Computed values

Calculations on Se on Si's site next to Te on Si's site in diamond cubic Si [Fd-3m] (in its lowest form at each charge) with r2SCAN meta-GGA yield a trap level Et − Ev (+/0) of 0.71 eV, a pressure coefficient of the (+1/0) transition level relative to the valence band maximum of -12 meV/GPa and a pressure derivative of the (+1/0) level depth below the conduction-band minimum of -6 meV/GPa.